Simulation summary

At the PBEsol+U level, WHfEuAgO6 (space group #216) (remark: doubtful) shows a density of states within about 0.2 eV of the Fermi level of 0.237 states/eV per atom and a spin polarisation near the Fermi level of 1.16 %.
According to MACE-MPA-0 (machine-learned potential), MgZn3Se4 (space group Pmm2) has a volume of 24.6 Å³/atom.
At the PET-OMat-S (machine-learned potential) level, TaFePb2O6 (space group #123) shows a lowest optical phonon at the zone centre (negative if imaginary) of -88.94 cm⁻¹.
At the RPBE level, AgZr2 (space group #139) (at 1.5 gigapascals) shows a density of states within about 0.2 eV of the Fermi level of 0.632 states/eV per atom and a mean Fermi velocity of 4.153 10⁵ m/s.